First-principles data

## RuCuAl4 [P4/mmm], neutral antisite ruthenium on the aluminum sublattice, 24-site supercell, all Δμ = 0 relative to the elemental phases
PET-MAD-S 1.6 (machine-learned potential) results
formation enthalpy: 1.1 eV

## MnP-type nickel monosilicide(100) surface, 10.4 Å thin film
GGA-PBE results
surface energy: 2.1 J m-2